r2SCAN on HSE06 geometries gives a pair made of a Fe interstitial defect and a substitutional In dopant in diamond cubic Si (Fd-3m) (charge 0, spin 3/2, about C2v symmetry, nucleus: In with 4 Si at 2.51 to 2.62 Å and 1 Fe at 2.74 Å, part of the defect, 2.74 Å from the atom with the most spin) (remark: the isotropic part lacks core polarization; in a test radical the isotropic part was over 25% off the all-electron value) a Fermi contact hyperfine parameter a of ¹¹⁵In of -11.4 MHz and an axial hyperfine parameter b for indium-115 (with A∥ = a + 2b) of 18.8 MHz.
DD-PBE0 on HSE06 geometries predicts that a vacancy of In in InGaZnO4 (P2/m) (Ga and Zn ordered in rows, charge -2, spin 1/2, on the In site with 6 O at a mean 2.19 Å, about Cs symmetry, nucleus: In with 6 O at 2.11 to 2.29 Å, 3.97 Å from the atom with the most spin, mean of 2 alike) (remark: the isotropic part lacks core polarization) has a Fermi contact hyperfine parameter a of ¹¹⁵In of -2.89 MHz and an axial hyperfine parameter b for indium-115 (with A∥ = a + 2b) of 0.25 MHz.
DD-PBE0 on HSE06 geometries gives a Ni substitutional on In in bixbyite In2O3 (charge 0, spin 1/2, on the In site with 6 O at a mean 2.18 Å, about Ci symmetry, nucleus: In with 6 O at 2.12 to 2.24 Å, 3.79 Å from the atom with the most spin, mean of 2 alike) (remark: the isotropic part lacks core polarization) a Fermi contact hyperfine parameter a of ¹¹⁵In of 23.0 MHz and an axial hyperfine parameter b for indium-115 (with A∥ = a + 2b) of -0.26 MHz.
DD-PBE0 on HSE06 geometries gives a vacant P site in zinc-blende InP (F-43m) (charge +2, spin 1/2, about C3v symmetry, nucleus: In with 3 P at 2.51 Å, with the most spin, mean of 3 alike) (remark: this charge is never the stable one; the isotropic part lacks core polarization) a Fermi contact hyperfine parameter a of ¹¹⁵In of 112 MHz and an axial hyperfine parameter b for indium-115 (with A∥ = a + 2b) of 41.4 MHz.
DFT-HSE06 predicts that a pair made of a vacant Zn site and an In substitutional on Zn in wurtzite ZnO (charge +1, spin 1, about Cs symmetry, nucleus: In with 4 O at 1.99 to 2.14 Å, part of the defect, 4.57 Å from the atom with the most spin) (remark: the isotropic part lacks core polarization) has a Fermi contact hyperfine parameter a of ¹¹⁵In of -5.61 MHz and an axial hyperfine parameter b for indium-115 (with A∥ = a + 2b) of 0.13 MHz.